* one H atom on free-standing pristine hexagonal bilayer SiO2, at its deepest site: HSE06-D3(BJ) on r²SCAN+rVV10 geometries net spin moment 1 μ_B, computed gap between the highest occupied and lowest unoccupied states at Γ for a sheet supercell of 84 atoms 6.22 eV
* amorphous Si3N4 film surface with NH2 and NH site densities of 4.3 and 4.3 nm⁻², respectively, inhibitor layer of CF3C2H4SH (bound by CF3C2H4SH + NH2* → C3H4SF3* + NH3), 1.16 nm² surface unit cell: optB88-vdW//r²SCAN+rVV10 (remark: r2SCAN+rVV10 missed its lab check on layers' densities and losses; one patch of a glass that a learned potential made; the slab has a lower form; this layer may not form) reaction energy per additional molecule on increasing the coverage from 0 to 0.9 nm⁻² -0.51 eV, reaction energy per additional molecule on increasing the coverage from 0.9 to 1.7 nm⁻² -0.47 eV, reaction energy per additional molecule on increasing the coverage from 1.7 to 2.6 nm⁻² -0.50 eV, reaction energy per additional molecule on increasing the coverage from 2.6 to 3.4 nm⁻² -0.13 eV, reaction energy per additional molecule on increasing the coverage from 3.4 to 4.3 nm⁻² 0.35 eV
* H_i defect in amorphous In-Ga-Zn oxide, cation ratio In:Ga:Zn = 1:4:1, E_F at CBM, ½H2 as reference state, 174-atom structure no. 8: DD-PBE0 (remark: a learned potential made the glass; not checked against measurements; includes a lasting rearrangement of the glass) minimum E_form over sites (q = -1, hydroxyl next to 2 trapped electrons) -0.64 eV
* TiN(111) surface with a full O monolayer at bulk-continuation N sites, one in three O present as O-H, reaction OH* + aniline → NHPh* + H2O, 0.93 nm² surface unit cell: rev-vdW-DF2//r²SCAN+rVV10 (remark: r2SCAN+rVV10 missed its lab check on barriers) activation energy from the adsorbed state 3.34 eV, energy of the transition state with respect to the separated reactants 2.48 eV